Calculated properties

| crystal | symmetry | method | conduction-band effective mass [m0] |
|---|---|---|---|
| MnFr2Cl6 | Fm-3m | MGGAC | 1.54 |